Computed values

## rock-salt SnTe (space group Fm-3m), -1.6% uniaxial strain along [001]
PET-MAD-S 1.6 (machine-learned potential) results
E(ε) − E(0): 2.716 meV atom⁻¹
σ_uniaxial (tensile > 0): -1.726 GPa

## nevskite (bismuth monoselenide) (space group P-3m1, #164), +1.5% shear, axes [11-20] and [0001]
vdW-DF3-opt2 results
E(ε) − E(0): 0.558 meV atom⁻¹
shear stress: 0.411 GPa

## In2SnS (space group I-42d, #122), +4.5% equibiaxial strain in (001)
GGA-PBEsol results
E(ε) − E(0): 16.10 meV atom⁻¹
average in-plane normal stress (+ tensile, − compressive): 1.807 GPa

## Sc2IrCoGa4 (space group Amm2, #38), +2% equibiaxial strain in (001)
GGA-PBEsol results
E(ε) − E(0): 8.169 meV atom⁻¹
average in-plane normal stress (+ tensile, − compressive): 4.139 GPa

## paraelectric barium aluminate, -2.4% equibiaxial strain in (0001)
GGA-PBEsol results
E(ε) − E(0): 10.48 meV atom⁻¹
average in-plane normal stress (+ tensile, − compressive): -4.791 GPa

## Mg5PdIn2 (space group I4/mmm, #139), +1% equibiaxial strain in (001)
GGA-PBEsol results
E(ε) − E(0): 1.264 meV atom⁻¹
average in-plane normal stress (+ tensile, − compressive): 0.963 GPa

## InGa2 (space group I4/mmm, #139), +3% equibiaxial strain in (001)
GGA-PBEsol results
remark: doubtful: the k-mesh, or the interpolation on it, may be too coarse
E(ε) − E(0): 9.174 meV atom⁻¹
average in-plane normal stress (+ tensile, − compressive): 2.046 GPa

## α-arsenic, -1.2% equibiaxial strain in (0001)
PBEsol+D3(BJ) results
remark: doubtful: it relaxed to a cell whose proportions differ from the given one's by over 8%
E(ε) − E(0): 3.331 meV atom⁻¹
average in-plane normal stress (+ tensile, − compressive): -2.015 GPa

## Na4UO5 (space group I4/m, #87), under uniaxial strain of +2.25% in the [001] direction
GGA-PBEsol results
E(ε) − E(0): 2.706 meV atom⁻¹
σ_uniaxial (tensile > 0): 2.878 GPa

## BaSr2Ti3O9 (space group P4/mmm, #123), +2% equibiaxial strain in (100)
LDA+U results
E(ε) − E(0): 11.58 meV atom⁻¹
average in-plane normal stress (+ tensile, − compressive): 7.389 GPa

## Zr3W3C5 (space group Cm, #8), +2% biaxial strain parallel to (001), zero out-of-plane strain
PET-MAD-S 1.6 (machine-learned potential) results
E(ε) − E(0): 14.23 meV atom⁻¹
average in-plane normal stress (+ tensile, − compressive): 8.657 GPa

## CaOF (space group C2/m), +1.2% biaxial strain in the (001) plane
SevenNet-0 (machine-learned potential) results
E(ε) − E(0): 1.387 meV atom⁻¹
average in-plane normal stress (+ tensile, − compressive): 1.359 GPa

## ordered ScGa2Al0.5In0.5O6 (space group C2, #5), under uniaxial strain of -2% in the [100] direction
GGA-PBEsol results
E(ε) − E(0): 2.453 meV atom⁻¹
σ_uniaxial (tensile > 0): -3.153 GPa

## 2H-cuprous chromite, +0.75% equibiaxial strain in (0001)
MACE-MPA-0 (machine-learned potential) results
E(ε) − E(0): 0.918 meV atom⁻¹
average in-plane normal stress (+ tensile, − compressive): 1.692 GPa

## Ce3Ni2B2N3 (space group I4/mmm), -1% biaxial strain in the (001) plane
PET-OMat-S (machine-learned potential) results
E(ε) − E(0): 2.450 meV atom⁻¹
average in-plane normal stress (+ tensile, − compressive): -3.120 GPa

## scheelite lutetium orthovanadate, under uniaxial strain of +1.6% in the [100] direction
PET-OMat-S (machine-learned potential) results
E(ε) − E(0): 1.497 meV atom⁻¹
σ_uniaxial (tensile > 0): 2.629 GPa

## ordered Ba0.5Sr0.5TiO3 (space group P4mm, #99), +1.6% biaxial strain parallel to (001), zero out-of-plane strain
PET-MAD-S 1.6 (machine-learned potential) results
E(ε) − E(0): 7.623 meV atom⁻¹
average in-plane normal stress (+ tensile, − compressive): 5.889 GPa

## FePt3 (space group I4/mmm, #139), +1.5% equibiaxial strain in (001)
PET-OMat-S (machine-learned potential) results
E(ε) − E(0): 4.214 meV atom⁻¹
average in-plane normal stress (+ tensile, − compressive): 3.005 GPa

## VCo3 (space group P6_3/mmc, #194), -1.5% equibiaxial strain in (0001)
MEAM (force field) results
E(ε) − E(0): 4.932 meV atom⁻¹
average in-plane normal stress (+ tensile, − compressive): -4.880 GPa

## palmierite-type barium orthovanadate, +2% biaxial strain parallel to (0001), zero out-of-plane strain
GGA-PBEsol results
remark: doubtful: two programs disagree under PBEsol
E(ε) − E(0): 5.376 meV atom⁻¹

## monoclinic indium germanate, -3.6% equibiaxial strain in (100)
DFT-LDA results
E(ε) − E(0): 17.42 meV atom⁻¹
average in-plane normal stress (+ tensile, − compressive): -5.942 GPa

## Rb3NbO4 (space group I-42m, #121), +3% equibiaxial strain in (100)
r²SCAN results
E(ε) − E(0): 4.256 meV atom⁻¹
average in-plane normal stress (+ tensile, − compressive): 0.977 GPa

## Sn2Sb2Te3S2 (space group Cm, #8), -1.5% equibiaxial strain in (100)
GGA-PBEsol results
remark: doubtful
E(ε) − E(0): 4.851 meV atom⁻¹

## Hf3IrPdIn3 (space group P-6, #174), +1% equibiaxial strain in (11-20)
PET-OMat-S (machine-learned potential) results
E(ε) − E(0): 2.103 meV atom⁻¹
average in-plane normal stress (+ tensile, − compressive): 1.630 GPa

## FePt5 (space group C2/m, #12), +2% equibiaxial strain in (100)
MEAM (force field) results
E(ε) − E(0): 7.756 meV atom⁻¹
average in-plane normal stress (+ tensile, − compressive): 4.048 GPa

## hexagonal tungsten carbide, -0.75% equibiaxial strain in (11-20)
PET-MAD-S 1.6 (machine-learned potential) results
E(ε) − E(0): 2.921 meV atom⁻¹
average in-plane normal stress (+ tensile, − compressive): -5.922 GPa

## dry ice (carbon dioxide), under uniaxial strain of +1.5% in the [110] direction
r²SCAN+D3(BJ) results
E(ε) − E(0): 0.269 meV atom⁻¹
σ_uniaxial (tensile > 0): 0.295 GPa

## NbOBrI2 (space group C2/m, #12), -1% equibiaxial strain in (010)
MACE-MPA-0+D3(BJ) (machine-learned potential) results
E(ε) − E(0): 0.626 meV atom⁻¹
average in-plane normal stress (+ tensile, − compressive): -0.359 GPa

## chalcopyrite zinc tin phosphide, +3% equibiaxial strain in (110)
PET-OMAD-S (machine-learned potential) results
E(ε) − E(0): 17.18 meV atom⁻¹
average in-plane normal stress (+ tensile, − compressive): 4.004 GPa

## MgPbSnTe3 (space group P3m1, #156), under uniaxial strain of +1.5% in the [0001] direction
DFT-LDA results
E(ε) − E(0): 0.938 meV atom⁻¹
σ_uniaxial (tensile > 0): 0.753 GPa

## ordered LuSc3Sb0.5As3.5 (space group Imm2, #44), under uniaxial strain of -2% in the [010] direction
PET-MAD-S 1.6 (machine-learned potential) results
E(ε) − E(0): 5.439 meV atom⁻¹
σ_uniaxial (tensile > 0): -4.115 GPa

## HfZrMoTiO8 (space group P222, #16), under uniaxial strain of +1.6% in the [010] direction
MACE-MPA-0+D3(BJ) (machine-learned potential) results
E(ε) − E(0): 2.352 meV atom⁻¹
σ_uniaxial (tensile > 0): 4.213 GPa